According to DFT (r2SCAN), a (331)-oriented TiNbRe2 surface [#225] has a surface energy γ of 3.38 J/m². At the DFT (r2SCAN) level, Ag2ZnGaF7 [#74] shows a heat of formation of -2.21 eV/atom. At the DFT (r2SCAN) level, a (321)-oriented TiPt12In3 surface [#229] shows a surface energy γ of 1.86 J/m². According to r2SCAN+rVV10, Ba2Zr3S8 [C2/m] has a volume of 27.4 Å³ per atom. At the DFT (r2SCAN) level, a (0001)-oriented ilmenite-type NaNbO3 surface shows a depth of the conduction band minimum below the vacuum level in semilocal DFT of 0.98 eV and a semi-local DFT ionization potential (IP) of 5.64 eV. At the r2SCAN+rVV10 level, GeAs2Te4 [R3m] shows a heat of formation of -0.01 eV/atom. According to DFT (r2SCAN), a (112)-oriented MnPd3Cu4 surface [#71] has an E_vac − EF of 4.54 eV. According to hybrid DFT (HSE06), AgAl3As2Se2 [#115] has a calculated band gap Eg of 2.08 eV. According to DFT (r2SCAN), a (010)-oriented La3Ni3Zn surface [#63] (treated as non-magnetic) has a surface energy γ of 0.91 J/m². According to HSE06, as a correction to r2SCAN, the (01-12) surface of Ba3CdTa2O9 [P-3m1] has a HSE06 electron affinity of 1.35 eV and an ionisation energy (IE) of the most stable crystal face calculated with HSE06 of 6.51 eV. At the r2SCAN+D4 level, Bi2SeS2 [#166] shows an elastic shear modulus of 19 GPa and a tensile modulus of 48 GPa. According to DFT (r2SCAN), CaAl2Se2S2 [#70] has an elastic shear modulus of 23 GPa and a tensile modulus of 58 GPa.